crystal; symmetry; system; theory; remark; surface energy γ [J/m2]
B11 TiCu(100) surface; -; 4.7 Å film; r²SCAN; doubtful: it includes the strain energy of another functional's geometry; 2.25
Ir4Cd(10-11) surface; R-3m, #166; 4.7 Å film; r²SCAN; -; 2.19
ScTaFe(110) surface; Fmmm, #69; 4.5 Å film; MACE-MPA-0 (machine-learned potential); -; 1.73
Fe4Co(110) surface; I4/m, #87; 4.4 Å film; PBEsol; -; 3.01
HgZn5Te6; Cm; (010) surface, 6.5 Å film; PBEsol; -; 0.35
NaLaO2; R-3m; (11-20) surface, 5.4 Å film; SCAN; doubtful: it includes the strain energy of another functional's geometry; 1.28
rutile CrO2; P42/mnm; (100) surface, 4.4 Å film; PBEsol; -; 1.14
CaCo2As2; I4/mmm; (101) surface, 11.0 Å film; PBEsol; -; 1.22